First-principles data

We ran r²SCAN+rVV10 on r²SCAN geometries on one impact of a neutral 15 eV Ar atom on initially bare Si(100), with buckled dimers (p(2×2)), after adding 10.2 Cl per nm² (incident along the normal, on a line that passes 1.55 Å from Cl 0.7 Å below the top and 1.81 Å from Cl 1.9 Å below the top, slab at 0 K, at the moment of the greatest force on the projectile) (remark: not checked against measurements; one trajectory, not a mean) and found that its E_pot − E_pot(slab at rest, projectile at ∞) is 3.71 eV.
When one impact of a neutral 35 eV Ar atom on clean (110) surface of molybdenum (incident along the normal, aimed at a point 0.1 Å from the middle of the widest gap between the top atoms, trajectory axis 1.56 Å from a surface-top Mo and 1.72 Å from another surface-top Mo, slab temperature 0 K, at maximum force on the projectile) is calculated with r²SCAN (remark: not checked against measurements; one trajectory, not a mean), the E_pot − E_pot(slab at rest, projectile at ∞) is 17.68 eV.